First-principles data

When Ba2Ca2BiSbO (I4mm) is calculated with r2SCAN+rVV10, the electron density of states mass is 0.26 m_e, the effective density of conduction states at 300 K is 3.4e+18 per cm³, the distance to the next conduction band is 0.89 eV, the hole mass is 0.26 m_e, the hole density of states mass is 0.78 m_e and the effective density of valence states at 300 K is 1.7e+19 per cm³. When the 121Sb Mössbauer spectrum of V12Ge3Sb (Pmmm) is calculated with r2SCAN meta-GGA, the isomer shift against InSb (Sb) is 3.47 mm/s, the quadrupole coupling (Sb) is -1.11 mm/s, the field gradient Vzz (Sb) is 2.53 ×10²¹ V/m² and the field gradient's asymmetry (Sb) is 0.25.